{"compound": "H2ZrTeO6", "space_group": "R-3", "system": "at 8 GPa", "method": "DFT-PBE", "remark": "doubtful", "hole eff. mass (directional harmonic avg.) [m_0]": 1.104}
{"compound": "beta-SiBr₄", "system": "at 0.5 gigapascals", "method": "PBEsol+D3(BJ)", "remark": "doubtful", "hole eff. mass (directional harmonic avg.) [m_0]": 2.731}
{"compound": "ordered In₀.₅Ga₀.₂₅Sc₀.₂₅N", "space_group": "I4̄", "method": "DFT-PBEsol", "remark": "doubtful", "hole eff. mass (directional harmonic avg.) [m_0]": 2.830}
{"compound": "LiAlTe₂", "space_group": "R3m", "method": "LAK", "hole eff. mass (directional harmonic avg.) [m_0]": 0.604}
{"compound": "ordered Sn₀.₅Ge₀.₂₅Si₀.₂₅O₂", "space_group": "Pm", "system": "+3% (001) biaxial strain", "method": "DFT-PBEsol", "hole eff. mass (directional harmonic avg.) [m_0]": 1.744, "ΔE vs. the undeformed cell [meV/atom]": 16.99, "average in-plane stress (tensile positive) [GPa]": 8.880}
{"compound": "MgSn₄O₅", "space_group": "R3m", "method": "DFT (r2SCAN)", "hole eff. mass (directional harmonic avg.) [m_0]": 3.543}
{"compound": "ordered ZnS₀.₆Se₀.₄", "space_group": "R3m", "system": "at 3 gigapascals", "method": "PBEsol+D3(BJ)", "hole eff. mass (directional harmonic avg.) [m_0]": 0.363}
{"compound": "ordered Ge₀.₅Si₀.₅O₂", "space_group": "P2₁", "method": "GLLB-SC", "remark": "doubtful", "hole eff. mass (directional harmonic avg.) [m_0]": 3.419}
{"compound": "Sc₂SnSiO₇", "space_group": "Cm", "method": "DFT-PBE", "hole eff. mass (directional harmonic avg.) [m_0]": 2.124}
{"compound": "Ga5P2As3", "space_group": "R3m", "system": "-1.5% biaxial strain in the (0001) plane", "method": "DFT-PBEsol", "hole eff. mass (directional harmonic avg.) [m_0]": 0.146, "ΔE vs. the undeformed cell [meV/atom]": 5.770, "average in-plane stress (tensile positive) [GPa]": -2.780}
{"compound": "ordered Rb₀.₅Na₀.₅PbCl₃", "space_group": "P4/mmm", "system": "at 1.5 gigapascals", "method": "PBE+D3", "hole eff. mass (directional harmonic avg.) [m_0]": 0.202}
{"compound": "SnGe3Se3Te", "space_group": "Pm", "system": "+0.75% uniaxial strain along [010]", "method": "rev-vdW-DF2", "hole eff. mass (directional harmonic avg.) [m_0]": 0.322, "ΔE vs. the undeformed cell [meV/atom]": 0.203, "applied uniaxial stress (σ > 0 for tension) [GPa]": 0.344}